Computed values

Formula & Symmetry & Case & Theory & Remark & Result \\
\hline
HgCd3S2Se2 & P3m1 & on the lattice of HgZn3S2Se2 & HSE06@PBE & - & theoretical electronic band gap 1.4 eV \\
Sn$_{8}$AuPd & C222 & +1% (001) biaxial strain & MACE-MPA-0 (machine-learned potential) & - & V/N 26 Å³ per atom \\
Ga2AlN3 & Imm2 & - & PW91 & doubtful: it includes the strain energy of another functional's geometry & E$_{form}$ -0.7 eV/atom \\
NbTiO$_{4}$ & P-4m2 & at 6 GPa & DFT (PBEsol) & - & lattice parameter a 3.424 Å; length of lattice vector c 4.979 Å; density 5.824 g cm⁻³; mean nearest-neighbor separation 1.958 Å; shortest bond length from Ti to its first coordination sphere 1.957 Å; distance from Ti to its farthest first-shell neighbor 1.957 Å \\
CdPbSeTe & R3m & - & DFT (LDA) & without LO-TO splitting & top zone-centre optical mode 134 cm^-1 \\
Ti$_{2}$N$_{2}$ClBr & Pmm2 & +1.5% (001) biaxial strain & DFT (LDA) & - & ΔE vs. the undeformed cell 6.128 meV/atom; mean in-plane stress (negative in compression) 3.841 GPa \\
Sc$_{4}$N$_{3}$F$_{3}$ & C2 & -1% [100] uniaxial strain & DFT (PBEsol) & - & V/N 13 Å³ per atom \\
BiKF4 & Cmmm & - & HSEsol & - & theoretical electronic band gap 4.5 eV \\
TeMoO$_{6}$ & - & freestanding sheet, +3% in-plane biaxial strain & DFT (PBEsol) & doubtful & valence band maximum below the vacuum level 7.6 eV \\
SnHfSe$_{2}$Te$_{2}$ & - & freestanding sheet, -3% in-plane biaxial strain & DFT (PBE) & - & mean nearest-neighbor separation 2.739 Å; geometric thickness (center to center of the outermost atoms) 3.519 Å; shortest bond length from Sn to its first coordination sphere 2.758 Å; distance from Sn to its farthest first-shell neighbor 2.948 Å \\
Zn$_{3}$Ni$_{4}$La$_{2}$Ge$_{3}$ & P6/mmm & -1.2% (0001) biaxial strain & DFT (PBEsol) & - & lattice parameter a 5.217 Å; length of lattice vector c 8.037 Å; density 8.121 g cm⁻³; mean nearest-neighbor separation 2.590 Å; shortest bond length from Zn to its first coordination sphere 2.524 Å; distance from Zn to its farthest first-shell neighbor 2.609 Å \\
fluorite-type LuH$_{2}$ & Fm-3m & ε$_{biax}$ = +1.5% in the (110) plane, all other strains zero & DFT (PBEsol) & - & electronic density of states near the Fermi level (within about 0.2 eV) 0.196 states/eV per atom; ⟨v$_{F}$⟩ 7.123 10⁵ m/s; ΔE vs. the undeformed cell 3.350 meV/atom; mean in-plane stress (negative in compression) 3.410 GPa \\
LiInC12 & P6/mmm & - & DFT (PBEsol) & - & density 2.797 g cm⁻³; mean nearest-neighbor separation 1.635 Å; lattice parameter a 4.285 Å; length of lattice vector c 9.928 Å; average of the 12 shortest interatomic distances from the In site 3.419 Å \\
alpha-MgCl2 & R-3m & - & BLYP+D3(BJ) & - & wavenumber of the lowest-lying optical phonon at the Brillouin zone centre (negative if imaginary) 166.2 cm^-1 \\
ordered TlGaSe$_{1.5}$Te$_{0.5}$ & P3m1 & -1.2% [11-20] uniaxial strain & PBE+D3(BJ) & - & V/N 28 Å³ per atom \\
Li$_{4}$SbFe$_{3}$O$_{8}$ & C2/m & - & PBE+U & - & V/N 10 Å³ per atom \\